Calculated properties

formula & symmetry & functional & softest optical mode frequency at q = 0 (negative if unstable) [cm^-1] \\
\hline
Sc$_{2}$OsAu & P4/mmm & HSE06 & 89.33 \\